Calculations on a Zn atom (bonded to 4 O at 1.91 to 2.01 Å) in amorphous InGaZnO4 of low density (5.24 g/cm³) (defect-free, quenched sample 7) with r²SCAN with semicore states (remark: such values missed their lab check; a learned potential made the glass) yield a nuclear quadrupole coupling constant C_Q of ⁶⁷Zn of 29.5 MHz.